First-principles data

Crystal  Symmetry  Method  Remark  Calculated band gap [eV]
SnAlRh4Mg2  P4/mmm, #123  r2SCAN  -  0.0
ZrPbO4  I4_1md, #109  HSE06  -  2.3
C28H22Cl2N4O8Re2  P-1  HSE06  -  3.1
ErLiO2  P2_1/c, #14  HSE06  4f levels left out  5.8